## ZnCd₃Ta₂N₆ (space group C2/m)
r²SCAN results
remark: doubtful: the cell and its end members may not have kept one structure
energy relative to the composition-weighted average of Cd₂TaN₃ and Zn₂TaN₃ in their C2/m forms: 9.438 meV per atom

## Zn3CdTa2N6 (space group C2)
GGA-PBEsol results
remark: doubtful: the cell and its end members may not have kept one structure
energy relative to the composition-weighted average of Cd₂TaN₃ and Zn₂TaN₃ in their C2/m forms: -51.32 meV per atom